First-principles data

InGaZnO4 in a low-density amorphous state at 4.75 g/cm³, O atom (bonded to 1 Ga and 2 Zn at 1.80 to 2.01 Å), defect-free, melt-quenched sample 6
functional: LAK on r2SCAN geometries
remark: such values missed their lab check; a learned potential made the glass
electric quadrupole coupling constant C_Q of the O-17 nucleus: 3.78 MHz